At the PET-OMAD-S (machine-learned potential) level, Sn3Ag7Au2 in Amm2 shows a bulk modulus of 93 GPa.
At the EAM (force field) level, Au7Pt in Fm-3m shows a bulk modulus of 167 GPa.
At the MACE-MPA-0+D3(BJ) (machine-learned potential) level, GaSc3YN5 in R3m shows a bulk modulus of 198 GPa.
At the SevenNet-0 (machine-learned potential) level, ScDyTe2 in R-3m shows a bulk modulus of 60 GPa.
At the GGA-PBEsol level, L12 AgPt3 shows a bulk modulus of 240 GPa.
According to PET-OMat-S (machine-learned potential), WNbB4 in P-6m2 has a bulk modulus of 290 GPa.
At the GGA-PBEsol level, ordered GaP0.25As0.5Sb0.25 in Cm shows a bulk modulus of 65 GPa.
According to PET-OMAD-S (machine-learned potential), ordered AlP0.5As0.5 in P-4m2 has a bulk modulus of 76 GPa.
According to vdW-DF-C09, Zn2AsI in R3m has a bulk modulus of 42 GPa.
According to PBE+D3(BJ), Al2MgS2Se2 in R-3m has a bulk modulus of 39 GPa.
According to GGA-PBEsol, ordered Ga0.5Al0.5P in P-4m2 has a bulk modulus of 86 GPa.
At the PET-MAD-S 1.6 (machine-learned potential) level, Sn2GeGa in Cm shows a bulk modulus of 55 GPa.
According to PET-OMat-S (machine-learned potential), Cu3MgO4 in P3m1 has a bulk modulus of 131 GPa.
According to SevenNet-0 (machine-learned potential), LaSH in P4/nmm has a bulk modulus of 82 GPa.
According to revPBE+D3(BJ), rock-salt AlSb in Fm-3m has a bulk modulus of 73 GPa. Measurements on AlSb (zincblende, F-43m) find a bulk modulus of 58.2 GPa.
At the DFT-LDA level, Hf3N4 (hafnium(IV) nitride) in I-43d shows a bulk modulus of 130 GPa. In experiments on Hf3N4 (phase not stated), the bulk modulus is 227 GPa.
According to MACE-MPA-0 (machine-learned potential), NbW2HfC4 in Pmm2 has a bulk modulus of 334 GPa.
According to GFN1-xTB (tight binding), In2Ga3P5 in R3m has a bulk modulus of 71 GPa.
At the GFN1-xTB (tight binding) level, BP (boron phosphide) in P-6m2 shows a bulk modulus of 76 GPa. Measurements on BP (F-43m) find a bulk modulus of 169 GPa.
According to PET-OMat-S (machine-learned potential), Cr4CaCoO8 in F-43m (remark: not the ground state) has a bulk modulus of 156 GPa.
According to MACE-MPA-0 (machine-learned potential), beta-yttrium disilicate has a bulk modulus of 133 GPa. In experiments on Y2Si2O7 (γ, P21/c), the bulk modulus is 112 GPa (ceramic).
At the GGA-PBEsol level, Al3P2As in Imm2 shows a bulk modulus of 82 GPa.
At the GGA-PBEsol level, TlKI2 in P-3m1 shows a bulk modulus of 15 GPa.
According to PET-OMat-S (machine-learned potential), TiRhCoAl in Pmmm has a bulk modulus of 173 GPa.